DFT results

formula; symmetry; method; volume [Å³/atom]
tetragonal InGaAl2Sb4 (indium gallium aluminum antimonide); P-42m; DFT (PBEsol); 30